Calculated properties

formula & symmetry & functional & phonon-limited resistivity–density product at 300 K [μΩ cm g/cm³] \\
\hline
rocksalt tin arsenide & Fm-3m & derived from the Boltzmann equation for a metal (on r2SCAN's electron-phonon coupling, with PBEsol's spin-orbit correction) & 65.1 \\